Simulation summary

compound	space group	case	method	result	expt.
NaAlPH	P63mc	(10-10) surface	DFT-r2SCAN	surface energy 0.8 J/m2	-
Cu2InAlSe4	I-4	-	DFT-HSE06	calculated least direct gap 1.47 eV; calculated band gap with spin-orbit coupling 1.39 eV	-
YCs3F6	I4/mmm	-	DFT-r2SCAN	formation energy -3.5 eV/atom	-
Cu3SiTe4	I-42m	(101) surface plane	r²SCAN+rVV10	surface energy 0.6 J/m2	-
GaFe4Mn	P-1	(010) surface plane	DFT-r2SCAN	work function 4.1 eV	-
α-copper metavanadate	-	-	r²SCAN+U+rVV10	volume 11 Å³/atom	-
Zn2Au4Sc3	Amm2	-	r²SCAN, Reuss's bound at 300 K	Reuss bulk modulus at 300 K by r2SCAN 101.0 GPa	-
Rh3LaB2	P6/mmm	(20-21) surface plane	DFT-r2SCAN	work function 3.4 eV	-
corundum-type titanium(III) oxide	-	(01-12) surface plane	DFT-r2SCAN	work function 2.9 eV	Ti2O3 (R-3c): work function 3.9 eV (single crystal, (10-12) face, UHV cleaved)
LuTi2N	Cmmm	-	DFT-r2SCAN	formation energy -1.0 eV/atom	-
TiSnB2O6	R-3	-	DFT-HSE06	calculated band gap 3.2 eV	-
CaNi4P3	P4/mmm	(101) surface, no spin	DFT-r2SCAN	surface energy 1.2 J/m2	-